Computed values

[AM05] hexagonal InN, -1.6% strain applied along the [11-20] axis (remark: doubtful: the result may have an error that comes from the set-up or the analysis): lowest optical phonon at the zone centre (negative if imaginary) = 81.45 cm⁻¹